crystal  space group  system  experimental value  functional  remark  result
MgTi₅  P-6m2  at p = 10 GPa  -  r2SCAN  -  lattice constant a 2.869 Å; lattice constant c 13.89 Å; density 4.421 g/cm³; mean distance to the nearest neighbour 2.777 Å
LaHf₂CoIr  Cmcm  -  -  r2SCAN  -  density of states within about 0.2 eV of the Fermi level 0.790 states/eV per atom
GaPbIO₆  P312  +1% (0001) biaxial strain  -  r2SCAN  -  lattice constant a 5.205 Å; lattice constant c 5.381 Å; density 6.573 g/cm³; mean distance to the nearest neighbour 1.981 Å; shortest distance from Ga to its first shell of neighbours 1.997 Å; longest distance from Ga to its first shell of neighbours 1.997 Å
In3SbSeS  Cmcm  -  -  HISS+SOC  -  density of states within about 0.4 eV of the Fermi level 0.255 states/eV per atom
Ti₂AuB₂  Cmmm  -  -  PBEsol+DMFT  -  largest lasting moment of a d shell in the paramagnet 0.054 μB; largest instantaneous moment of a d shell 1.589 μB; mass enhancement of the quasiparticles 1.114
CaMg₂P₂O₈  P-3  -  -  PET-MAD-S 1.6 (machine-learned potential)  -  elastic constant C44 27.33 GPa; Poisson's ratio (Hill average) 0.337; longitudinal speed of sound in a polycrystal 6.992 km/s; transverse speed of sound in a polycrystal 3.467 km/s; elastic Debye temperature 487.8 K
Ta2NbCN2  Cm  -  -  SG4  -  density of states within about 0.2 eV of the Fermi level 0.452 states/eV per atom
TaRh₂Zn  I4/mmm  -  -  PET-OMat-S (machine-learned potential)  -  shear modulus (Hill average) 79.96 GPa; Young's modulus (Hill average) 213.1 GPa; elastic constant C11 278.6 GPa; elastic constant C12 161.4 GPa; elastic constant C13 186.8 GPa; elastic constant C33 284.5 GPa
NiCo₂Pd  P4mm  -  -  PBEsol+DMFT  -  largest lasting moment of a d shell in the paramagnet 1.169 μB; largest instantaneous moment of a d shell 1.740 μB; mass enhancement of the quasiparticles 2.852
B2 TiCo  -  biaxially strained by +3% in the (110) plane, cell otherwise fixed  -  HSE06  doubtful  density of states within about 0.2 eV of the Fermi level 0.312 states/eV per atom; spin polarisation near the Fermi level 57.25 %; largest spin moment on one atom 1.778 μB
Ti₂VGeSi₅  C2  -  -  HSE06  -  theoretical band gap 0.00 eV
Ga₃Al₃Sb₅As  P3m1  -  -  LDA  -  volume 27.0 Å³/atom
LaNiO₄  P-1  +2% [001] uniaxial strain, lateral dimensions fixed  -  PBEsol+SOC  -  density of states within about 0.2 eV of the Fermi level 0.524 states/eV per atom; largest spin moment on one atom 0.493 μB; largest orbital moment on one atom, in size 0.073 μB
BiSb₃P₄Te₄  P1  -  -  HSE06+D3(BJ)  -  theoretical band gap 0.77 eV
w-BAs  -  at p = 16 GPa  BAs (zincblende, F-43m) at ambient pressure: band gap 1.82 eV  AM05  -  theoretical band gap 0.88 eV
CsKScBiTe₄  P2/m  -  -  HSE06  -  formation energy -1.06 eV/atom